DFT results

compound, symmetry, system, theory, remark, result
the reaction Ti(N(CH3)2)* → Ti(CH3NCH2)* + H* on Si-terminated TiSi(210) (axes b < c < a), -, -, rev-vdW-DF2, "this method missed its lab check; the barrier may be too low, as DFT didn't follow the whole path", energy barrier for the surface reaction from the adsorbed initial state 0.72 eV
fcc Rh(100) roughened by a two-layer-high mound of about one monolayer of its own atoms, -, in-plane cell area 116 Å², r2SCAN meta-GGA, not checked against measurements, fraction of reflected electrons with conserved in-plane wavevector 0.18; interband share of electron reflection 0.48
monoclinic HfO2, P2_1/c, "interstitial phosphorus (P_i) diffusion, path: the lowest for long-range travel within one plane, charge -1", HSE06 hybrid DFT, not checked against measurements, "barrier height for migration 1.48 eV; pressure derivative of the migration barrier, dE_m/dP 13.7 Å^3; slope of migration energy vs. tensile biaxial strain in the (001) plane -125 meV/%; strain sensitivity of the diffusion (migration) barrier, ∂Em/∂ε, uniaxial stress along [100], tension positive -152 meV/%"
In4PtSr, Cmcm, "DFT-r2SCAN optimised structure, a0 < c0 < b0", HSE06 hybrid DFT, -, ⟨vF⟩ 9.52 ×10⁵ m/s
amorphous Ga-Zn oxide (Ga:Zn = 1:1), -, "Zn atom (bonded to 3 O at 1.88 to 1.99 Å), defect-free, quenched sample 2", HSE06 on r2SCAN geometries, such values missed their lab check; a learned potential made the glass, electric quadrupole interaction constant C_Q(⁶⁷Zn) 44.8 MHz
amorphous indium gallium oxide with an atomic In:Ga ratio of 2:1, -, "O atom (bonded to 2 In and 1 Ga; 2.83 Å from the defect) (the lower in coupling of 2 such) at an O vacancy (charge 0; the missing O was bonded to 3 In and 1 Ga; nearest metals In at 1.7 Å, In at 2.0 Å, Ga at 2.2 Å, In at 2.7 Å and Ga at 3.3 Å)", HSE06 on r2SCAN geometries, such values missed their lab check; a learned potential made the glass; includes a lasting rearrangement of the glass, ¹⁷O quadrupolar coupling constant C_Q 4.80 MHz
otherwise clean Si(001)-2×1 with one Ge atom in the nearest like top site not bonded to the site, -, "reaction SiH2* → SiH* + H* (decomposition of an adsorbed fragment; the group's H moves to a surface Si atom that is two bonds from its site) bridging the two atoms of one dimer (Si and Si), A = 2.36 nm² per surface cell", RPBE//r2SCAN+rVV10, r2SCAN+rVV10 missed its lab check on barriers; the path was followed in a higher electronic state, activation energy 1.04 eV; activation energy for the back reaction 0.83 eV
the aqueous cleavage of the Ge-Ge bond of Ge(SiH3)2(OH)-GeH3 (a cluster model of SiGe) by F⁻, -, "3 further explicit waters, etchant at 1 mol/L, direct path with no adduct", ωB97M-V/C-PCM//B3LYP-D4, "this method missed its lab check; no saddle was found, so a constrained structure stands in for it", Gibbs energy at 25 °C of transition state 1 (Ge–F formation with Ge–Ge scission) with respect to the infinitely separated reactants 110.2 kJ/mol
amorphous indium gallium oxide with an atomic In:Ga ratio of 3:1, -, "Ga atom (bonded to 4 O; 2.30 Å from the defect) at interstitial H (charge +1; as a hydroxyl; nearest metals Ga at 2.3 Å, In at 2.6 Å, In at 2.8 Å, In at 3.0 Å and In at 3.0 Å)", r2SCAN meta-GGA, "not checked against measurements; a learned potential made the glass; without the cell's charged background, about 0.2 eV higher per unit of positive charge; with the core hole its sign may differ", initial-state Ga 1s core-level shift (CLS) from the mean Ga binding energy in the defect-free film -0.19 eV; initial-state chemical shift of the Ga 1s XPS binding energy from the same atom's defect-free value -0.04 eV
wurtzite GaN with Li on 8.33% of the cation sites and Nb on 8.33% of the cation sites, -, "stress-free, one quasi-random Ga40Li4Nb4N48 cell, lowest unconstrained path found for polarization reversal in 48 formula units", DFT (PBEsol), not checked against measurements, ferroelectric switching barrier 83.3 meV per formula unit
211 MAX phase AlNb2C, -, -, r2SCAN+SOC + Boltzmann transport, the same calculation in r2SCAN missed its lab check, "phonon-limited electrical resistivity along a at 673 K 31.6 micro-ohm cm; c-axis phonon-limited resistivity at 673 K 166 micro-ohm cm; average electrical resistivity over crystal directions at 673 K, phonon scattering only 43.2 micro-ohm cm"
structure with 2 atomic layers of rocksalt TiN (001) sandwiched between hcp ruthenium (0001) leads, -, "stack listed bottom to top, 16:11:16 surface unit cells, maximum strain 2.1%, twist between close-packed rows of successive crystals 4° then 4°", r2SCAN meta-GGA, an idealized interface, interlayer distance from the underlying Ru to the TiN 2.28 Å; nearest-neighbor Ru-N distance (shortest) across the lower TiN/Ru interface 2.21 Å; nearest-neighbor Ru-Ti distance (shortest) across the lower TiN/Ru interface 2.41 Å
"single Ga atom on free-standing graphene with a divacancy, 4 rim atoms replaced by N and O in turn", -, at its adsorption site, r2SCAN+rVV10, this method missed its lab check, out-of-plane distance from the center plane of the sheet 1.40 Å
amorphous oxide with a metal composition of In:Ga:Zn = 2:1:2, -, "O atom (neighbours In at 2.05 Å (which has 4 O), Zn at 2.06 Å (4 O), In at 2.16 Å (5 O), In at 2.38 Å (6 O); 2.68 Å from the defect) at interstitial H (charge 0; as H on metal; nearest metals Zn at 1.7 Å, Ga at 3.0 Å, Zn at 3.4 Å, In at 3.4 Å and In at 3.5 Å)", r2SCAN meta-GGA, a learned potential made the glass; the structure isn't a minimum in HSE06; this form is never the stable one in HSE06, isotropic hyperfine interaction constant of the ¹⁷O nucleus -33.9 MHz; ¹⁷O hyperfine principal value (smallest in magnitude) -19.6 MHz; ¹⁷O hyperfine coupling Ayy (intermediate-magnitude principal value) -19.7 MHz; principal ¹⁷O HFCC (largest in magnitude) -62.5 MHz
"SnO2:Nb (P42/mnm, 4.17% of the Sn sublattice, [Nb] = 1.1×10²¹ cm⁻³)", -, "neutral dopants arranged periodically, fixed undoped r2SCAN cell, without spin-orbit interaction", r2SCAN meta-GGA, "the same calculation in HSE06 missed its lab check; dopant states pin the Fermi level, so the carrier count is an estimate", calculated ΔEg on doping (host-like band edges) 0.162 eV
pristine (0001) facet of h-La2O3, -, "reaction La(HCOO)* + HCOOH(g) → La(HCOO)2* + H* (on O) at a top La atom (originally bonded to 6 O), surface area of 1.20 nm² per cell", rev-vdW-DF2//r2SCAN+rVV10, not checked against measurements, reaction energy of ligand uptake -1.93 eV
H interstitial near the interface between HfO2/SiO2 and Si0.75Ge0.25(001) strained to Si, -, "depth 0.5 Å in Si0.75Ge0.25 from interface 4 between its lower (001) face and SiO2, coordinated by 1 Si at q = +1, by 1 Si at q = -1", TASK, one site in one model; the same calculation in HSE06 missed its lab check, (+1/-1) charge transition level above the VBM of Si0.75Ge0.25 0.17 eV
gaseous RhF5, -, name: rhodium pentafluoride, ωB97M-V//ωB97X-D3(BJ), "the singlet is spin-contaminated, so the true gap is probably about twice this", singlet–triplet electronic energy gap (ES − ET) 0.26 eV
atomic Si on the ferromagnetic Co(0001) surface, -, "Si coverage 2.1 atoms/nm², lowest-energy site", rev-vdW-DF2, this method missed its lab check on pure metals, "adsorption energy (Si taken from solid Si, negative if exothermic) -0.35 eV"
an isolated pair of neutral B and Mn atoms, -, "lowest electronic state found, relative to the separate atoms", scalar-relativistic MP2, "not checked against measurements; far from CCSD(T), as second order isn't enough", V(r = 1.4 Å) -0.127 eV
"3-atom Ni cluster on Ru(0001), with a full layer of H in fcc hollows", -, "most stable structure found, including reactions with the surface", r2SCAN+rVV10, "this method missed its lab check; it reacts with the surface, and a lower structure may well be missing", energy per atom to break the cluster up completely into isolated adatoms on the surface 0.85 eV; formation energy per atom relative to the bulk metal 0.72 eV; binding energy per atom relative to free atoms (positive = bound) 4.13 eV
C, Fd-3m, "stretched equally in all directions within (100), thickness unconstrained", r2SCAN meta-GGA, -, d(C–C) of the most stretched bond at a biaxial strain of 0% 1.541 Å; d(C–C) of the most stretched bond at a biaxial strain of 0.8% 1.548 Å; d(C–C) of the most stretched bond at a biaxial strain of 2% 1.559 Å; d(C–C) of the most stretched bond at a biaxial strain of 4% 1.578 Å; d(C–C) of the most stretched bond at a biaxial strain of 6% 1.597 Å; d(C–C) of the most stretched bond at a biaxial strain of 8% 1.616 Å
uncovered (110) face of tungsten, -, "N atom (in C4H12N2Sn; bonded to 2 C and Sn) of reacted Sn(NMe2)4 (split into C4H12N2Sn (on W) and 2 × C2H6N (on W)), adsorbed at an areal density of 0.88/nm²", r2SCAN on r2SCAN+rVV10 geometries, other products may be lower, ground-state Bader charge of N -1.25 e
amorphous oxide with a metal composition of In:Ga:Zn = 2:2:1, -, "28 In atoms, defect-free, melt-quenched sample 3", r2SCAN meta-GGA, not checked against measurements; a learned potential made the glass, "SD over atoms of the In 1s chemical shift (initial state) 0.28 eV; minimum initial-state In 1s binding energy shift relative to the mean -0.56 eV; maximum ΔEB(In 1s) (initial-state, relative to the atoms' mean) 0.54 eV"